Calculations on wurtzite GaN (biaxially strained by +1% in the (0001) plane) with Stillinger-Weber (force field) yield an energy relative to the unstrained cell of 2.926 meV/atom and a mean in-plane stress, positive in tension of 4.043 GPa.
With PBEsol, we obtain for gallium aluminum nitride (GaAlN₂) in No. 156 (biaxially strained by +2% in the (0001) plane) an energy relative to the unstrained cell of 11.21 meV/atom and a mean in-plane stress, positive in tension of 8.221 GPa.
Calculations on cobalt nickel silicide (Co₃NiSi₈) in No. 166 (biaxially strained by -1% in the (0001) plane) with MACE-MPA-0 (machine-learned potential) yield an energy relative to the unstrained cell of 3.015 meV/atom and a mean in-plane stress, positive in tension of -3.718 GPa.
Calculations on Zr₂Fe intermetallic in No. 140 (+1% [100] uniaxial strain) with PET-OMat-S (machine-learned potential) yield an energy relative to the unstrained cell of 0.320 meV/atom and a uniaxial stress, positive in tension of 0.487 GPa.
With PBEsol, we obtain for cerium ruthenium platinum boride (Ce₂Ru₃Pt₃B₄) in No. 191 (+0.75% [0001] uniaxial strain) an energy relative to the unstrained cell of 0.519 meV/atom and a uniaxial stress, positive in tension of 1.098 GPa.
With MEAM (force field), we obtain for Si₂C₃ in No. 119 (strained +3.6% in shear between [110] and [001]) an energy relative to the unstrained cell of 4.512 meV/atom and a shear stress of 5.650 GPa.
With GFN1-xTB (tight binding), we obtain for tungsten sulfide (WS₂) in No. 194 (+2% equibiaxial strain in (0001), other strain components zero) an energy relative to the unstrained cell of 9.989 meV/atom and a mean in-plane stress, positive in tension of 4.509 GPa.
Calculations on Sb₄Se₃Te₃ in No. 2 (+2% equibiaxial strain in (001), other strain components zero) with r2SCAN+D3(BJ) yield an energy relative to the unstrained cell of 7.057 meV/atom and a mean in-plane stress, positive in tension of 1.858 GPa.
Calculations on YScSi₂O₇ in No. 5 (+1% [100] uniaxial strain) with PBE+D3(BJ)-ATM yield an energy relative to the unstrained cell of 0.833 meV/atom and a uniaxial stress, positive in tension of 2.219 GPa.
Calculations on Ag₂In₂GeS₆ in No. 9 (strained +3.38% in shear between [010] and [001]) with PET-OMat-S (machine-learned potential) yield an energy relative to the unstrained cell of 1.562 meV/atom and a shear stress of 0.590 GPa.
With rigid-ion Morse (force field), we obtain for manganese zinc oxide (MnZnO₂) in No. 26 (biaxially strained by -3% in the (001) plane) an energy relative to the unstrained cell of 9.893 meV/atom and a mean in-plane stress, positive in tension of -4.446 GPa.
With PBEsol, we obtain for Si5CGe4 in Imm2 (+0.5% biaxial strain in the (001) plane) an energy relative to the unstrained cell of 0.497 meV/atom and a mean in-plane stress, positive in tension of 0.839 GPa.
Calculations on cubic LaAlO₃ in No. 221 (+2.25% equibiaxial strain in (001), other strain components zero) with LDA yield an energy relative to the unstrained cell of 16.05 meV/atom and a mean in-plane stress, positive in tension of 10.56 GPa.
With MACE-MPA-0 (machine-learned potential), we obtain for a 2D sheet of molybdenum telluride (MoTe₂) (isotropic in-plane strain of +1.5%) an energy relative to the unstrained cell of 4.484 meV/atom and a mean in-plane stress, positive in tension of 1.236 N/m.
Calculations on ruthenium boride (RuB₄) in No. 58 (uniaxial strain ∥ [100]: +2.4%, transverse dimensions constant) with PET-OMAD-S (machine-learned potential) yield an energy relative to the unstrained cell of 4.813 meV/atom and a uniaxial stress, positive in tension of 7.279 GPa.
Calculations on sodalite-type Cd₄Al₆O₁₂S (-2% [111] uniaxial strain) with PBE yield an energy relative to the unstrained cell of 2.057 meV/atom and a uniaxial stress, positive in tension of -1.992 GPa.
Calculations on L12-ordered Au₃Cu (-1% [001] uniaxial strain) with PET-OMAD-S (machine-learned potential) yield an energy relative to the unstrained cell of 0.310 meV/atom and a uniaxial stress, positive in tension of -0.640 GPa.
With PBEsol, we obtain for tantalum niobium nitride (TaNbN₂) in No. 174 (-2.4% equibiaxial strain in (0001), other strain components zero) (remark: doubtful) an energy relative to the unstrained cell of 32.31 meV/atom.
With MACE-MPA-0 (machine-learned potential), we obtain for indium gallium telluride (In₃GaTe₄) in No. 97 (+3% equibiaxial strain in (001), other strain components zero) an energy relative to the unstrained cell of 8.648 meV/atom and a mean in-plane stress, positive in tension of 1.325 GPa.
Calculations on hafnium zirconium silicide (HfZrSi₃) in No. 9 (-3.6% equibiaxial strain in (001), other strain components zero) with r2SCAN (remark: doubtful) yield an energy relative to the unstrained cell of 44.24 meV/atom.
Calculations on chromium aluminum boride (CrAlB₃) in No. 8 (biaxially strained by -1% in the (001) plane) with PBE yield an energy relative to the unstrained cell of 2.883 meV/atom and a mean in-plane stress, positive in tension of -5.086 GPa.
With PET-OMAD-S+D3(BJ) (machine-learned potential), we obtain for monoclinic Ag₂CO₃ (+4.5% equibiaxial strain in (100), other strain components zero) an energy relative to the unstrained cell of 33.63 meV/atom and a mean in-plane stress, positive in tension of 8.455 GPa.
Calculations on BaPbHfZrO₆ in No. 47 (+1% [010] uniaxial strain) with PBEsol yield an energy relative to the unstrained cell of 0.976 meV/atom and a uniaxial stress, positive in tension of 2.199 GPa.
With PET-OMat-S (machine-learned potential), we obtain for scandium indium aluminum nitride (Sc₄InAl₃N₈) in No. 12 (+0.5% [100] uniaxial strain) an energy relative to the unstrained cell of 0.204 meV/atom and a uniaxial stress, positive in tension of 1.224 GPa.
With PET-MAD-S 1.6 (machine-learned potential), we obtain for cadmium mercury sulfide (CdHgS₂) in No. 156 (biaxially strained by +1.6% in the (10-10) plane) an energy relative to the unstrained cell of 2.937 meV/atom and a mean in-plane stress, positive in tension of 1.150 GPa.
With PET-MAD-S 1.6 (machine-learned potential), we obtain for Zn₂CdGa₂GeO₈ in No. 8 (-1% [010] uniaxial strain) an energy relative to the unstrained cell of 0.615 meV/atom and a uniaxial stress, positive in tension of -1.738 GPa.
Calculations on Si2CGe in P3m1 (-3.6% uniaxial strain along [0001]) with PET-OMat-S (machine-learned potential) yield an energy relative to the unstrained cell of 13.73 meV/atom and a uniaxial stress, positive in tension of -7.791 GPa.
Calculations on hafnium titanium oxide (HfTiO₄) in No. 119 (-3% equibiaxial strain in (100), other strain components zero) with PBE yield an energy relative to the unstrained cell of 32.46 meV/atom and a mean in-plane stress, positive in tension of -14.11 GPa.
Calculations on HfRhGe in P-62m (-3% biaxial strain in the (0001) plane) with r2SCAN (remark: doubtful) yield an energy relative to the unstrained cell of 26.69 meV/atom.
Calculations on LiSbTe₂ in No. 166 (biaxially strained by -3% in the (0001) plane) with PET-OMAD-S (machine-learned potential) yield an energy relative to the unstrained cell of 10.14 meV/atom and a mean in-plane stress, positive in tension of -1.938 GPa.
With EAM (force field), we obtain for Ti2Co3Al3 in P-4m2 (-0.75% biaxial strain in the (001) plane) an energy relative to the unstrained cell of 0.619 meV/atom and a mean in-plane stress, positive in tension of -0.912 GPa.
With PBEsol, we obtain for GaAlPAs in Pmm2 (+0.5% biaxial strain in the (001) plane) an energy relative to the unstrained cell of 0.409 meV/atom and a mean in-plane stress, positive in tension of 0.603 GPa.